Computed values

DFT-PBEsol gives Ba2AuP [Fm-3m, No. 225] an elastic stiffness c44 of 22.20 GPa, a polycrystalline Poisson's ratio ν (Hill average) of 0.260, a polycrystalline longitudinal sound velocity of 3.276 km s⁻¹, a transverse acoustic velocity vT in polycrystalline form of 1.865 km s⁻¹ and a Debye temperature from elastic constants of 201.1 K.

MACE-MPA-0 (machine-learned potential) gives TaAsO5 [P4/nmm] an elastic stiffness c44 of 51.22 GPa, a polycrystalline Poisson's ratio ν (Hill average) of 0.279, a polycrystalline longitudinal sound velocity of 5.600 km s⁻¹, a transverse acoustic velocity vT in polycrystalline form of 3.099 km s⁻¹ and a Debye temperature from elastic constants of 432.7 K.

rVV10 gives Cu3Ga3S3Te2Se [P31m, No. 157] an elastic stiffness c44 of 6.52 GPa and a polycrystalline Poisson's ratio ν (Hill average) of 0.297.

SevenNet-0 (machine-learned potential) predicts that BaRhCoP2 [I-4m2, No. 119] has an elastic stiffness c44 of 17.85 GPa, a polycrystalline Poisson's ratio ν (Hill average) of 0.346, a polycrystalline longitudinal sound velocity of 4.067 km s⁻¹, a transverse acoustic velocity vT in polycrystalline form of 1.972 km s⁻¹ and a Debye temperature from elastic constants of 245.6 K.

DFT-PBEsol predicts that Rb4AuCl3 [Pm-3m, No. 221] has an elastic stiffness c44 of 4.42 GPa, a polycrystalline Poisson's ratio ν (Hill average) of 0.284, a polycrystalline longitudinal sound velocity of 2.596 km s⁻¹, a transverse acoustic velocity vT in polycrystalline form of 1.425 km s⁻¹ and a Debye temperature from elastic constants of 142.7 K.

PET-OMat-S (machine-learned potential) predicts that V2Nb3N5 [P-6m2] has an elastic stiffness c44 of 184.3 GPa, a polycrystalline Poisson's ratio ν (Hill average) of 0.231, a polycrystalline longitudinal sound velocity of 9.076 km s⁻¹, a transverse acoustic velocity vT in polycrystalline form of 5.371 km s⁻¹ and a Debye temperature from elastic constants of 817.6 K.

DFT-PBEsol gives NaLiTe [F-43m, No. 216] an elastic stiffness c44 of 9.43 GPa, a polycrystalline Poisson's ratio ν (Hill average) of 0.303, a polycrystalline longitudinal sound velocity of 3.414 km s⁻¹, a transverse acoustic velocity vT in polycrystalline form of 1.815 km s⁻¹ and a Debye temperature from elastic constants of 200.2 K.

MACE-MPA-0 (machine-learned potential) gives ScZrRuRh [P4mm] an elastic stiffness c44 of 52.30 GPa, a polycrystalline Poisson's ratio ν (Hill average) of 0.313, a polycrystalline longitudinal sound velocity of 5.421 km s⁻¹, a transverse acoustic velocity vT in polycrystalline form of 2.830 km s⁻¹ and a Debye temperature from elastic constants of 364.8 K.